Relaxed structures from a DFT study of InMe3 adsorbed on bare tetragonal SrTiO3(001), TiO2-ended

They can include metastable forms and reference structures, such as a clean host or a free molecule. Learned potentials proposed many of the starting structures, and made any amorphous part.

A slab (C3H9InO64Sr16Ti24), relaxed in r2SCAN+rVV10 with the first 40 atoms held:
117
Lattice="11.0046 0 0 0 11.0046 0 0 0 29" pbc="T T F"
O 1.368 1.44 5.019
O 4.113 1.425 5.011
O 6.871 1.44 5.019
O 9.615 1.425 5.011
O 1.376 4.192 5.007
O 4.133 4.176 5
O 6.878 4.192 5.007
O 9.636 4.176 5
O 1.368 6.943 5.019
O 4.113 6.928 5.011
O 6.871 6.943 5.019
O 9.615 6.928 5.011
O 1.376 9.694 5.007
O 4.133 9.679 5
O 6.878 9.694 5.007
O 9.636 9.679 5
Ti 2.747 2.672 5.094
Ti 8.249 2.672 5.094
Ti 5.495 5.42 5.092
Ti 10.997 5.42 5.092
Ti 2.747 8.175 5.094
Ti 8.249 8.175 5.094
Ti 5.495 10.922 5.092
Ti 10.997 10.922 5.092
Sr -0.001 2.709 6.84
Sr 5.502 2.709 6.84
Sr 2.739 5.46 6.839
Sr 8.241 5.46 6.839
Sr -0.001 8.211 6.84
Sr 5.502 8.211 6.84
Sr 2.739 10.963 6.839
Sr 8.241 10.963 6.839
O 5.492 0.015 6.94
O 10.994 0.015 6.94
O 2.755 2.787 6.94
O 8.258 2.787 6.94
O 5.492 5.518 6.94
O 10.994 5.518 6.94
O 2.755 8.29 6.94
O 8.258 8.29 6.94
O 1.495 1.273 8.853
O 6.998 1.291 8.91
O 4.267 1.506 8.884
O 9.736 1.531 8.924
Ti 8.252 2.674 8.886
O 1.244 4.047 8.924
O 6.756 4.049 8.908
O 4.014 4.283 8.912
O 9.496 4.285 8.888
Ti 5.479 5.439 8.872
Ti 10.974 5.42 8.886
O 1.495 6.787 8.915
O 6.986 6.803 8.875
O 4.237 7.025 8.907
O 9.74 7.028 8.9
Ti 2.724 8.189 8.882
Ti 8.264 8.206 8.874
O 1.273 9.517 8.887
O 6.763 9.553 8.918
O 4.016 9.771 8.906
O 9.501 9.761 8.929
Ti 5.464 10.948 8.878
Ti 2.743 2.68 8.971
Ti 0.001 10.955 8.977
O 0.074 0.003 10.829
O 2.77 2.704 10.816
Sr 2.689 0.027 10.885
O 5.458 -0.001 10.881
Sr 5.415 2.721 10.947
O 8.243 2.794 10.855
Sr 2.713 5.429 10.909
O 5.528 5.546 10.855
Sr 8.219 5.485 10.861
O 10.96 5.534 10.857
Sr 5.48 8.246 10.886
O 8.229 8.222 10.862
O 2.771 8.313 10.876
Sr 10.992 8.299 10.942
Sr 8.285 10.989 10.918
Sr 0.061 2.66 11.02
O 9.622 1.381 12.75
Ti 8.189 2.784 12.67
O 4.162 4.133 12.724
Ti 5.482 5.506 12.672
Ti 10.896 5.512 12.676
Ti 2.726 8.159 12.694
Ti 8.189 8.211 12.682
O 9.645 9.605 12.739
Ti 5.549 10.99 12.699
O 6.883 1.391 12.764
O 6.894 4.143 12.784
O 9.648 4.125 12.79
O 1.378 4.152 12.752
O 1.382 6.901 12.757
O 4.144 6.875 12.782
O 6.883 6.885 12.805
O 9.63 6.879 12.81
O 6.908 9.632 12.778
O 1.475 1.345 12.924
O 4.129 1.284 12.97
O 1.501 9.672 12.959
O 4.14 9.656 12.987
Ti 10.807 10.996 13.038
Ti 2.698 2.915 13.055
In 2.713 0.05 14.168
C 2.801 2.995 15.172
C 10.825 10.998 15.164
H 9.741 0.007 15.34
H 2.818 4.081 15.325
H 0.236 0.882 15.648
H 3.714 2.584 15.608
H 0.219 10.098 15.639
H 1.929 2.603 15.705
C 3.163 10.643 16.212
H 2.961 9.593 16.421
H 4.217 10.849 16.394
H 2.553 0.263 16.858

A slab (C3H9InO64Sr16Ti24), relaxed in r2SCAN+rVV10 with the first 40 atoms held:
117
Lattice="11.0046 0 0 0 11.0046 0 0 0 29" pbc="T T F"
O 1.368 1.44 5.019
O 4.113 1.425 5.011
O 6.871 1.44 5.019
O 9.615 1.425 5.011
O 1.376 4.192 5.007
O 4.133 4.176 5
O 6.878 4.192 5.007
O 9.636 4.176 5
O 1.368 6.943 5.019
O 4.113 6.928 5.011
O 6.871 6.943 5.019
O 9.615 6.928 5.011
O 1.376 9.694 5.007
O 4.133 9.679 5
O 6.878 9.694 5.007
O 9.636 9.679 5
Ti 2.747 2.672 5.094
Ti 8.249 2.672 5.094
Ti 5.495 5.42 5.092
Ti 10.997 5.42 5.092
Ti 2.747 8.175 5.094
Ti 8.249 8.175 5.094
Ti 5.495 10.922 5.092
Ti 10.997 10.922 5.092
Sr -0.001 2.709 6.84
Sr 5.502 2.709 6.84
Sr 2.739 5.46 6.839
Sr 8.241 5.46 6.839
Sr -0.001 8.211 6.84
Sr 5.502 8.211 6.84
Sr 2.739 10.963 6.839
Sr 8.241 10.963 6.839
O 5.492 0.015 6.94
O 10.994 0.015 6.94
O 2.755 2.787 6.94
O 8.258 2.787 6.94
O 5.492 5.518 6.94
O 10.994 5.518 6.94
O 2.755 8.29 6.94
O 8.258 8.29 6.94
O 1.495 1.272 8.853
O 6.998 1.29 8.91
O 4.267 1.505 8.884
O 9.736 1.531 8.924
Ti 8.252 2.674 8.886
O 1.244 4.047 8.924
O 6.756 4.049 8.908
O 4.014 4.283 8.912
O 9.496 4.285 8.888
Ti 5.479 5.439 8.872
Ti 10.974 5.42 8.886
O 1.495 6.786 8.915
O 6.986 6.803 8.875
O 4.237 7.025 8.907
O 9.74 7.028 8.901
Ti 2.724 8.188 8.882
Ti 8.264 8.206 8.874
O 1.273 9.517 8.887
O 6.763 9.553 8.918
O 4.017 9.771 8.906
O 9.501 9.761 8.929
Ti 5.465 10.947 8.878
Ti 2.743 2.68 8.972
Ti 0.001 10.955 8.977
O 0.074 0.003 10.829
O 2.77 2.704 10.816
Sr 2.689 0.027 10.884
Sr 5.415 2.721 10.947
O 8.243 2.793 10.856
Sr 2.714 5.429 10.91
O 5.528 5.545 10.855
Sr 8.22 5.485 10.861
O 10.96 5.533 10.857
Sr 5.48 8.246 10.886
O 8.23 8.222 10.862
O 2.771 8.312 10.875
Sr 10.993 8.299 10.942
O 5.46 11.003 10.88
Sr 8.285 10.989 10.919
Sr 0.061 2.66 11.02
Ti 8.189 2.783 12.671
O 4.162 4.132 12.726
Ti 5.482 5.506 12.672
Ti 10.896 5.512 12.677
Ti 2.726 8.159 12.694
Ti 8.19 8.211 12.682
O 9.646 9.605 12.739
Ti 5.549 10.989 12.699
O 6.884 1.391 12.764
O 9.623 1.381 12.751
O 6.894 4.143 12.784
O 9.648 4.125 12.79
O 1.379 4.152 12.753
O 1.382 6.901 12.757
O 4.144 6.874 12.782
O 6.883 6.884 12.805
O 9.631 6.879 12.81
O 6.909 9.631 12.779
O 1.476 1.344 12.923
O 4.13 1.284 12.969
O 1.503 9.671 12.957
O 4.141 9.655 12.984
Ti 10.808 10.996 13.037
Ti 2.699 2.915 13.055
In 2.713 0.051 14.167
C 2.802 2.987 15.173
C 10.831 10.997 15.164
H 9.748 0.001 15.342
H 2.817 4.073 15.327
H 0.238 0.882 15.647
H 3.718 2.578 15.608
H 0.23 10.099 15.638
H 1.933 2.593 15.706
C 3.168 10.625 16.206
H 2.969 9.572 16.402
H 4.222 10.831 16.389
H 2.557 0.235 16.861

A slab (C3H9InO64Sr16Ti24), relaxed in r2SCAN+rVV10 with the first 40 atoms held:
117
Lattice="11.0046 0 0 0 11.0046 0 0 0 29" pbc="T T F"
O 1.368 1.44 5.019
O 4.113 1.425 5.011
O 6.871 1.44 5.019
O 9.615 1.425 5.011
O 1.376 4.192 5.007
O 4.133 4.176 5
O 6.878 4.192 5.007
O 9.636 4.176 5
O 1.368 6.943 5.019
O 4.113 6.928 5.011
O 6.871 6.943 5.019
O 9.615 6.928 5.011
O 1.376 9.694 5.007
O 4.133 9.679 5
O 6.878 9.694 5.007
O 9.636 9.679 5
Ti 2.747 2.672 5.094
Ti 8.249 2.672 5.094
Ti 5.495 5.42 5.092
Ti 10.997 5.42 5.092
Ti 2.747 8.175 5.094
Ti 8.249 8.175 5.094
Ti 5.495 10.922 5.092
Ti 10.997 10.922 5.092
Sr -0.001 2.709 6.84
Sr 5.502 2.709 6.84
Sr 2.739 5.46 6.839
Sr 8.241 5.46 6.839
Sr -0.001 8.211 6.84
Sr 5.502 8.211 6.84
Sr 2.739 10.963 6.839
Sr 8.241 10.963 6.839
O 5.492 0.015 6.94
O 10.994 0.015 6.94
O 2.755 2.787 6.94
O 8.258 2.787 6.94
O 5.492 5.518 6.94
O 10.994 5.518 6.94
O 2.755 8.29 6.94
O 8.258 8.29 6.94
O 1.492 1.29 8.864
O 6.984 1.262 8.905
O 4.238 1.522 8.917
O 9.755 1.508 8.914
Ti 2.771 2.677 8.886
O 6.753 4.026 8.879
O 1.245 4.05 8.936
O 3.978 4.264 8.921
O 9.512 4.288 8.89
Ti 10.985 5.42 8.882
O 1.484 6.801 8.914
O 7.006 6.797 8.871
O 4.228 7.034 8.901
O 9.749 7.037 8.876
Ti 2.756 8.187 8.872
Ti 8.258 8.169 8.878
O 1.256 9.55 8.899
O 6.758 9.534 8.929
O 4.004 9.78 8.889
O 9.511 9.776 8.94
Ti 5.505 10.929 8.885
Ti 10.977 10.959 8.874
Ti 8.232 2.693 8.976
Ti 5.484 5.423 8.971
O 8.255 2.815 10.828
O 5.542 5.537 10.817
O 0.048 0.026 10.86
O 5.467 -0.001 10.859
Sr 8.241 0.024 10.923
O 2.709 2.717 10.862
Sr 8.18 5.418 10.878
Sr 2.783 5.462 10.913
O 10.927 5.556 10.874
O 8.273 8.194 10.877
Sr 11 8.23 10.874
O 2.741 8.3 10.854
Sr 2.743 10.973 10.856
Sr 10.929 2.737 10.958
Sr 5.557 2.784 11.006
Sr 5.517 8.145 10.958
O 9.625 1.375 12.748
Ti 2.723 2.646 12.68
Ti 0.069 5.487 12.693
O 4.098 6.896 12.735
Ti 2.729 8.239 12.671
Ti 8.259 8.296 12.696
Ti 5.452 10.937 12.673
Ti 0.027 10.95 12.679
O 1.345 1.414 12.835
O 4.1 1.375 12.782
O 6.845 1.386 12.764
O 4.108 4.114 12.753
O 1.359 4.17 12.75
O 1.357 6.933 12.767
O 4.139 9.627 12.802
O 6.89 9.65 12.754
O 9.656 9.643 12.753
O 1.397 9.671 12.79
O 6.919 4.232 12.908
Ti 8.235 2.555 13.037
O 9.595 4.25 12.95
Ti 5.319 5.449 13.044
O 6.958 6.893 12.961
O 9.59 6.887 13.019
In 8.192 5.461 14.167
C 8.26 2.588 15.165
C 5.269 5.538 15.166
H 8.256 1.503 15.338
H 4.183 5.544 15.324
H 9.164 2.99 15.628
H 5.673 6.453 15.605
H 7.376 2.996 15.661
H 5.67 4.667 15.69
C 8.602 5.917 16.21
H 9.659 5.741 16.41
H 8.372 6.966 16.393
H 7.998 5.291 16.861

A slab (C3H9InO64Sr16Ti24), relaxed in r2SCAN+rVV10 with the first 40 atoms held:
117
Lattice="11.0046 0 0 0 11.0046 0 0 0 29" pbc="T T F"
O 1.368 1.44 5.019
O 4.113 1.425 5.011
O 6.871 1.44 5.019
O 9.615 1.425 5.011
O 1.376 4.192 5.007
O 4.133 4.176 5
O 6.878 4.192 5.007
O 9.636 4.176 5
O 1.368 6.943 5.019
O 4.113 6.928 5.011
O 6.871 6.943 5.019
O 9.615 6.928 5.011
O 1.376 9.694 5.007
O 4.133 9.679 5
O 6.878 9.694 5.007
O 9.636 9.679 5
Ti 2.747 2.672 5.094
Ti 8.249 2.672 5.094
Ti 5.495 5.42 5.092
Ti 10.997 5.42 5.092
Ti 2.747 8.175 5.094
Ti 8.249 8.175 5.094
Ti 5.495 10.922 5.092
Ti 10.997 10.922 5.092
Sr -0.001 2.709 6.84
Sr 5.502 2.709 6.84
Sr 2.739 5.46 6.839
Sr 8.241 5.46 6.839
Sr -0.001 8.211 6.84
Sr 5.502 8.211 6.84
Sr 2.739 10.963 6.839
Sr 8.241 10.963 6.839
O 5.492 0.015 6.94
O 10.994 0.015 6.94
O 2.755 2.787 6.94
O 8.258 2.787 6.94
O 5.492 5.518 6.94
O 10.994 5.518 6.94
O 2.755 8.29 6.94
O 8.258 8.29 6.94
O 1.496 1.272 8.853
O 6.999 1.29 8.909
O 4.268 1.506 8.884
O 9.737 1.531 8.924
Ti 8.252 2.674 8.886
O 1.243 4.047 8.925
O 6.756 4.049 8.909
O 4.014 4.283 8.912
O 9.496 4.285 8.889
Ti 5.479 5.439 8.872
Ti 10.974 5.42 8.886
O 1.495 6.786 8.914
O 6.986 6.803 8.875
O 4.237 7.026 8.907
O 9.741 7.029 8.9
Ti 2.724 8.188 8.882
Ti 8.263 8.206 8.875
O 1.273 9.517 8.887
O 6.763 9.553 8.918
O 4.016 9.771 8.907
O 9.501 9.761 8.929
Ti 5.464 10.947 8.878
Ti 2.743 2.68 8.972
Ti 0.001 10.955 8.977
O 0.075 0.004 10.829
O 2.77 2.703 10.817
Sr 2.689 0.027 10.884
O 5.46 -0.001 10.881
Sr 5.415 2.721 10.947
O 8.243 2.793 10.856
Sr 2.714 5.429 10.91
O 5.528 5.547 10.855
Sr 8.219 5.485 10.861
O 10.96 5.534 10.857
Sr 5.479 8.246 10.886
O 8.229 8.222 10.862
O 2.771 8.311 10.876
Sr 10.992 8.299 10.942
Sr 8.285 10.989 10.919
Sr 0.061 2.66 11.02
Ti 8.189 2.784 12.671
O 4.162 4.132 12.724
Ti 5.482 5.506 12.672
Ti 10.896 5.512 12.677
Ti 2.726 8.159 12.695
Ti 8.189 8.211 12.682
O 9.645 9.605 12.739
Ti 5.55 10.989 12.699
O 6.883 1.391 12.766
O 9.622 1.381 12.751
O 6.894 4.143 12.784
O 9.648 4.125 12.79
O 1.378 4.151 12.753
O 1.382 6.9 12.758
O 4.144 6.874 12.783
O 6.883 6.884 12.806
O 9.63 6.879 12.81
O 6.909 9.631 12.779
O 1.475 1.344 12.924
O 4.129 1.283 12.968
O 1.502 9.671 12.958
O 4.141 9.655 12.984
Ti 10.808 10.996 13.038
Ti 2.699 2.914 13.054
In 2.712 0.05 14.168
C 2.805 2.989 15.172
C 10.828 10.994 15.164
H 9.745 0.007 15.341
H 2.821 4.075 15.325
H 3.722 2.579 15.604
H 0.219 10.091 15.636
H 0.242 0.875 15.65
H 1.937 2.595 15.707
C 3.172 10.631 16.206
H 2.979 9.578 16.405
H 4.225 10.845 16.388
H 2.558 0.24 16.861

A slab (C3H9InO64Sr16Ti24), relaxed in r2SCAN+rVV10 with the first 40 atoms held:
117
Lattice="11.0046 0 0 0 11.0046 0 0 0 29" pbc="T T F"
O 1.368 1.44 5.019
O 4.113 1.425 5.011
O 6.871 1.44 5.019
O 9.615 1.425 5.011
O 1.376 4.192 5.007
O 4.133 4.176 5
O 6.878 4.192 5.007
O 9.636 4.176 5
O 1.368 6.943 5.019
O 4.113 6.928 5.011
O 6.871 6.943 5.019
O 9.615 6.928 5.011
O 1.376 9.694 5.007
O 4.133 9.679 5
O 6.878 9.694 5.007
O 9.636 9.679 5
Ti 2.747 2.672 5.094
Ti 8.249 2.672 5.094
Ti 5.495 5.42 5.092
Ti 10.997 5.42 5.092
Ti 2.747 8.175 5.094
Ti 8.249 8.175 5.094
Ti 5.495 10.922 5.092
Ti 10.997 10.922 5.092
Sr -0.001 2.709 6.84
Sr 5.502 2.709 6.84
Sr 2.739 5.46 6.839
Sr 8.241 5.46 6.839
Sr -0.001 8.211 6.84
Sr 5.502 8.211 6.84
Sr 2.739 10.963 6.839
Sr 8.241 10.963 6.839
O 5.492 0.015 6.94
O 10.994 0.015 6.94
O 2.755 2.787 6.94
O 8.258 2.787 6.94
O 5.492 5.518 6.94
O 10.994 5.518 6.94
O 2.755 8.29 6.94
O 8.258 8.29 6.94
O 1.495 1.272 8.853
O 6.998 1.291 8.909
O 4.267 1.505 8.883
O 9.736 1.531 8.924
Ti 8.253 2.674 8.886
O 1.244 4.047 8.924
O 6.757 4.05 8.908
O 4.015 4.283 8.912
O 9.496 4.285 8.889
Ti 5.48 5.438 8.872
Ti 10.975 5.42 8.886
O 1.494 6.787 8.915
O 6.985 6.804 8.875
O 4.237 7.026 8.907
O 9.74 7.028 8.9
Ti 2.725 8.188 8.881
Ti 8.264 8.206 8.874
O 1.273 9.517 8.887
O 6.763 9.553 8.918
O 4.017 9.771 8.907
O 9.501 9.761 8.929
Ti 5.465 10.948 8.878
Ti 2.743 2.68 8.971
Ti 0.002 10.954 8.977
O 0.075 0.003 10.829
O 2.77 2.703 10.816
Sr 2.69 0.026 10.884
O 5.459 -0.001 10.881
Sr 5.415 2.721 10.947
O 8.243 2.793 10.855
Sr 2.714 5.429 10.909
O 5.528 5.546 10.855
Sr 8.22 5.485 10.861
O 10.96 5.534 10.857
Sr 5.48 8.246 10.886
O 8.23 8.222 10.862
O 2.771 8.312 10.876
Sr 10.993 8.299 10.942
Sr 8.285 10.989 10.918
Sr 0.061 2.659 11.02
O 9.623 1.38 12.749
Ti 8.19 2.784 12.67
O 4.162 4.132 12.724
Ti 5.482 5.506 12.672
Ti 10.896 5.512 12.676
Ti 2.726 8.159 12.695
Ti 8.189 8.211 12.682
O 9.645 9.605 12.739
Ti 5.55 10.99 12.699
O 6.884 1.39 12.765
O 6.894 4.143 12.784
O 9.648 4.124 12.79
O 1.378 4.151 12.752
O 1.383 6.9 12.757
O 4.145 6.874 12.783
O 6.884 6.884 12.805
O 9.631 6.879 12.81
O 6.908 9.631 12.778
O 1.476 1.344 12.923
O 4.13 1.283 12.969
O 1.502 9.671 12.959
O 4.141 9.655 12.985
Ti 10.808 10.996 13.037
Ti 2.699 2.914 13.054
In 2.713 0.049 14.167
C 2.8 2.989 15.172
C 10.828 11.001 15.164
H 9.744 0.005 15.34
H 2.818 4.076 15.326
H 0.235 0.888 15.644
H 3.713 2.578 15.609
H 0.226 10.104 15.641
H 1.928 2.597 15.703
C 3.168 10.635 16.208
H 2.965 9.585 16.414
H 4.223 10.839 16.388
H 2.56 0.254 16.859

A slab (C3H9InO64Sr16Ti24), relaxed in r2SCAN+rVV10 with the first 40 atoms held:
117
Lattice="11.0046 0 0 0 11.0046 0 0 0 29" pbc="T T F"
O 1.368 1.44 5.019
O 4.113 1.425 5.011
O 6.871 1.44 5.019
O 9.615 1.425 5.011
O 1.376 4.192 5.007
O 4.133 4.176 5
O 6.878 4.192 5.007
O 9.636 4.176 5
O 1.368 6.943 5.019
O 4.113 6.928 5.011
O 6.871 6.943 5.019
O 9.615 6.928 5.011
O 1.376 9.694 5.007
O 4.133 9.679 5
O 6.878 9.694 5.007
O 9.636 9.679 5
Ti 2.747 2.672 5.094
Ti 8.249 2.672 5.094
Ti 5.495 5.42 5.092
Ti 10.997 5.42 5.092
Ti 2.747 8.175 5.094
Ti 8.249 8.175 5.094
Ti 5.495 10.922 5.092
Ti 10.997 10.922 5.092
Sr -0.001 2.709 6.84
Sr 5.502 2.709 6.84
Sr 2.739 5.46 6.839
Sr 8.241 5.46 6.839
Sr -0.001 8.211 6.84
Sr 5.502 8.211 6.84
Sr 2.739 10.963 6.839
Sr 8.241 10.963 6.839
O 5.492 0.015 6.94
O 10.994 0.015 6.94
O 2.755 2.787 6.94
O 8.258 2.787 6.94
O 5.492 5.518 6.94
O 10.994 5.518 6.94
O 2.755 8.29 6.94
O 8.258 8.29 6.94
O 1.501 1.294 8.87
O 6.986 1.296 8.858
O 4.243 1.525 8.895
O 9.734 1.526 8.893
Ti 2.744 2.672 8.886
Ti 8.24 2.672 8.919
O 1.256 4.045 8.906
O 6.766 4.056 8.926
O 4.014 4.274 8.905
O 9.51 4.269 8.94
Ti 10.98 5.421 8.891
Ti 5.474 5.452 8.88
O 1.496 6.786 8.876
O 6.986 6.801 8.883
O 4.243 7.024 8.877
O 9.741 7.015 8.886
Ti 2.721 8.191 8.875
Ti 8.268 8.193 8.885
O 1.281 9.524 8.9
O 6.761 9.549 8.913
O 4.023 9.777 8.941
O 9.499 9.753 8.909
Ti 5.486 10.938 8.89
Ti 10.978 10.949 8.97
O 0.011 0.014 10.804
O 2.755 2.767 10.844
O 5.554 0.071 10.86
O 8.207 2.678 10.89
Sr 5.483 2.753 10.923
Sr 2.718 5.473 10.896
O 5.482 5.55 10.854
Sr 8.227 5.507 10.905
O 0.017 5.555 10.852
O 2.771 8.215 10.855
Sr 5.493 8.248 10.898
O 8.265 8.215 10.859
Sr 10.975 8.294 10.946
Sr 2.677 10.995 10.935
Sr 10.961 2.662 10.986
Sr 8.282 10.995 10.952
Ti 5.423 0.031 12.685
O 1.408 1.383 12.745
Ti 2.658 2.752 12.683
O 6.878 4.109 12.746
O 9.641 4.087 12.728
Ti 5.402 5.513 12.685
Ti 0.004 5.587 12.68
Ti 8.16 8.227 12.698
Ti 2.753 8.255 12.674
O 1.414 9.602 12.741
O 9.604 1.264 12.822
O 4.155 1.366 12.77
Ti 8.24 2.907 12.775
O 1.393 4.117 12.779
O 4.159 4.131 12.77
O 6.904 6.849 12.799
O 9.657 6.831 12.816
O 1.397 6.867 12.793
O 4.139 6.876 12.816
O 4.151 9.609 12.76
O 6.912 9.588 12.756
O 9.66 9.598 12.801
O 6.918 1.249 13.018
Ti 0.004 10.905 13.002
In 8.401 0.618 14.553
H 7.951 3.592 14.936
H 1.207 0.07 15.166
C 0.112 10.982 15.153
C 8.48 2.721 15.346
H 8.54 9.076 15.417
H 9.516 3.01 15.522
H 6.861 9.637 15.618
H 10.858 10.036 15.634
C 7.909 9.906 15.74
H 10.752 0.806 15.769
H 7.993 2.569 16.314
H 8.119 10.097 16.792

A slab (C3H9InO64Sr16Ti24), relaxed in r2SCAN+rVV10 with the first 40 atoms held:
117
Lattice="11.0046 0 0 0 11.0046 0 0 0 29" pbc="T T F"
O 1.368 1.44 5.019
O 4.113 1.425 5.011
O 6.871 1.44 5.019
O 9.615 1.425 5.011
O 1.376 4.192 5.007
O 4.133 4.176 5
O 6.878 4.192 5.007
O 9.636 4.176 5
O 1.368 6.943 5.019
O 4.113 6.928 5.011
O 6.871 6.943 5.019
O 9.615 6.928 5.011
O 1.376 9.694 5.007
O 4.133 9.679 5
O 6.878 9.694 5.007
O 9.636 9.679 5
Ti 2.747 2.672 5.094
Ti 8.249 2.672 5.094
Ti 5.495 5.42 5.092
Ti 10.997 5.42 5.092
Ti 2.747 8.175 5.094
Ti 8.249 8.175 5.094
Ti 5.495 10.922 5.092
Ti 10.997 10.922 5.092
Sr -0.001 2.709 6.84
Sr 5.502 2.709 6.84
Sr 2.739 5.46 6.839
Sr 8.241 5.46 6.839
Sr -0.001 8.211 6.84
Sr 5.502 8.211 6.84
Sr 2.739 10.963 6.839
Sr 8.241 10.963 6.839
O 5.492 0.015 6.94
O 10.994 0.015 6.94
O 2.755 2.787 6.94
O 8.258 2.787 6.94
O 5.492 5.518 6.94
O 10.994 5.518 6.94
O 2.755 8.29 6.94
O 8.258 8.29 6.94
O 1.483 1.295 8.86
O 7.003 1.294 8.871
O 4.231 1.526 8.893
O 9.745 1.526 8.896
Ti 2.739 2.671 8.919
Ti 8.248 2.672 8.886
O 6.757 4.045 8.906
O 1.262 4.055 8.926
O 4.006 4.271 8.94
O 9.515 4.276 8.905
Ti 5.479 5.42 8.891
Ti 10.978 5.45 8.88
O 1.483 6.801 8.884
O 6.998 6.787 8.876
O 4.238 7.016 8.886
O 9.745 7.025 8.878
Ti 2.767 8.193 8.884
Ti 8.225 8.19 8.875
O 1.257 9.548 8.913
O 6.782 9.524 8.901
O 3.995 9.754 8.908
O 9.523 9.778 8.939
Ti 10.989 10.937 8.889
Ti 5.477 10.947 8.97
O 5.511 0.015 10.804
O 8.258 2.769 10.844
O 0.05 0.067 10.861
O 2.705 2.68 10.89
Sr 10.987 2.751 10.925
Sr 2.726 5.507 10.905
Sr 8.221 5.473 10.896
O 10.983 5.548 10.854
O 5.518 5.556 10.852
O 2.763 8.217 10.859
O 8.273 8.216 10.855
Sr 10.996 8.247 10.898
Sr 5.474 8.293 10.946
Sr 8.18 10.994 10.934
Sr 5.459 2.662 10.986
Sr 2.779 10.995 10.951
Ti 10.924 0.03 12.685
O 6.909 1.384 12.744
Ti 8.16 2.751 12.682
O 1.375 4.11 12.747
O 4.139 4.087 12.728
Ti 10.905 5.511 12.684
Ti 5.508 5.588 12.68
Ti 2.658 8.226 12.699
Ti 8.257 8.254 12.674
O 6.915 9.602 12.742
O 4.098 1.266 12.822
O 9.655 1.365 12.769
Ti 2.74 2.908 12.777
O 6.895 4.117 12.778
O 9.662 4.131 12.771
O 1.401 6.849 12.798
O 4.154 6.831 12.816
O 6.899 6.868 12.794
O 9.64 6.875 12.815
O 1.41 9.588 12.76
O 4.157 9.599 12.804
O 9.652 9.607 12.762
O 1.411 1.248 13.014
Ti 5.508 10.902 13.002
In 2.894 0.615 14.547
H 2.45 3.6 14.929
H 6.708 0.074 15.167
C 5.614 10.99 15.152
C 2.96 2.72 15.344
H 3.041 9.081 15.43
H 3.994 2.999 15.55
H 1.36 9.641 15.628
H 5.35 10.051 15.644
C 2.408 9.912 15.749
H 5.251 0.824 15.757
H 2.446 2.564 16.297
H 2.617 10.112 16.799

A slab (C3H9InO64Sr16Ti24), relaxed in r2SCAN+rVV10 with the first 40 atoms held:
117
Lattice="11.0046 0 0 0 11.0046 0 0 0 29" pbc="T T F"
O 1.368 1.44 5.019
O 4.113 1.425 5.011
O 6.871 1.44 5.019
O 9.615 1.425 5.011
O 1.376 4.192 5.007
O 4.133 4.176 5
O 6.878 4.192 5.007
O 9.636 4.176 5
O 1.368 6.943 5.019
O 4.113 6.928 5.011
O 6.871 6.943 5.019
O 9.615 6.928 5.011
O 1.376 9.694 5.007
O 4.133 9.679 5
O 6.878 9.694 5.007
O 9.636 9.679 5
Ti 2.747 2.672 5.094
Ti 8.249 2.672 5.094
Ti 5.495 5.42 5.092
Ti 10.997 5.42 5.092
Ti 2.747 8.175 5.094
Ti 8.249 8.175 5.094
Ti 5.495 10.922 5.092
Ti 10.997 10.922 5.092
Sr -0.001 2.709 6.84
Sr 5.502 2.709 6.84
Sr 2.739 5.46 6.839
Sr 8.241 5.46 6.839
Sr -0.001 8.211 6.84
Sr 5.502 8.211 6.84
Sr 2.739 10.963 6.839
Sr 8.241 10.963 6.839
O 5.492 0.015 6.94
O 10.994 0.015 6.94
O 2.755 2.787 6.94
O 8.258 2.787 6.94
O 5.492 5.518 6.94
O 10.994 5.518 6.94
O 2.755 8.29 6.94
O 8.258 8.29 6.94
O 1.47 1.274 8.914
O 7.006 1.3 8.87
O 4.247 1.517 8.859
O 9.741 1.528 8.926
Ti 8.257 2.668 8.882
O 1.243 4.048 8.906
O 6.761 4.049 8.894
O 4.017 4.287 8.894
O 9.506 4.276 8.919
Ti 5.487 5.422 8.878
Ti 10.988 5.434 8.873
O 1.488 6.789 8.892
O 6.989 6.793 8.9
O 4.242 7.025 8.919
O 9.738 7.024 8.883
Ti 2.764 8.184 8.886
Ti 8.237 8.203 8.874
O 1.24 9.527 8.88
O 6.771 9.53 8.919
O 3.991 9.757 8.944
O 9.504 9.777 8.915
Ti 0.005 10.926 8.885
Ti 2.752 2.674 8.972
Ti 5.465 10.954 8.978
O 5.517 0.089 10.827
O 2.799 2.776 10.817
Sr 0.052 2.705 10.913
Sr 5.446 2.68 10.879
O 8.187 2.78 10.871
Sr 2.751 5.402 10.945
O 5.519 5.479 10.876
Sr 8.232 5.468 10.893
O 10.984 5.552 10.854
O 8.279 8.239 10.86
Sr 10.999 8.219 10.862
O 2.7 8.251 10.86
Sr 5.491 8.281 10.922
Sr 8.182 10.978 10.934
O 11 10.977 10.861
Sr 2.811 0.041 11.024
O 9.602 1.387 12.749
Ti 8.331 2.721 12.69
O 1.365 4.163 12.728
Ti 10.978 5.486 12.671
Ti 5.505 5.551 12.697
Ti 2.698 8.182 12.676
Ti 8.275 8.195 12.68
O 4.118 9.628 12.747
O 6.897 9.647 12.739
Ti 10.985 10.897 12.679
O 1.347 1.382 12.765
O 9.631 4.151 12.767
O 1.36 6.896 12.801
O 4.111 6.888 12.762
O 6.875 6.914 12.784
O 9.621 6.889 12.799
O 1.374 9.65 12.803
O 9.624 9.636 12.797
O 4.163 1.476 12.917
O 6.839 1.511 12.961
Ti 2.572 2.706 13.049
O 4.218 4.135 12.954
O 6.851 4.15 12.984
Ti 5.49 10.812 13.034
In 5.443 2.716 14.164
C 2.526 2.813 15.169
C 5.508 10.837 15.162
H 1.44 2.826 15.328
H 5.51 9.753 15.338
H 6.407 0.241 15.629
H 2.934 3.731 15.598
H 4.619 0.236 15.653
H 2.924 1.947 15.705
C 5.867 3.188 16.201
H 6.922 3.002 16.402
H 5.647 4.239 16.38
H 5.257 2.572 16.857
